Computed values

Calculations on rhombohedral SrIn2O4 (space group R-3m) with r2SCAN (remark: doubtful: it includes the strain energy of another functional's geometry) yield a ΔEf of -2.13 eV/atom. With r²SCAN+rVV10, we obtain for orthorhombic Fe2ClI5 (space group Amm2) a ΔEf of -0.60 eV/atom. With r2SCAN, we obtain for tetragonal CoPtO4 (space group I4_1md) (FM) a ΔEf of -0.86 eV/atom. With SCAN, we obtain for rhombohedral Sn5Se6 (space group R-3m) (remark: doubtful: it includes the strain energy of another functional's geometry) a ΔEf of -0.36 eV/atom. With r2SCAN, we obtain for In2Ge (space group Fm-3m) a ΔEf of 0.12 eV/atom. With SOGGA, we obtain for orthorhombic NiGaSe2 (space group Amm2) (remark: doubtful: it includes the strain energy of another functional's geometry) a ΔEf of -0.32 eV/atom. With PET-MAD-S 1.6 (machine-learned potential), we obtain for hexagonal Ca2Cu2PAs (space group P-6m2) a ΔEf of -0.97 eV/atom. Calculations on orthorhombic CaS2 (space group Pna2_1) with LDA (remark: doubtful: it includes the strain energy of another functional's geometry) yield a ΔEf of -1.52 eV/atom. With HSE06, we obtain for tetragonal Ba2Ca2Sb2Se (space group I4/mmm) a ΔEf of -1.44 eV/atom. Calculations on orthorhombic ZrHf2TaSi4 (space group Pmmm) with PET-OMAD-S (machine-learned potential) yield a ΔEf of -0.48 eV/atom. With LDA, we obtain for hexagonal LaCu (space group P6_3/mmc) a ΔEf of -0.09 eV/atom. With rSCAN, we obtain for monoclinic Al2B4SbAs5 (space group Cm) (remark: doubtful: it includes the strain energy of another functional's geometry) a ΔEf of 0.03 eV/atom.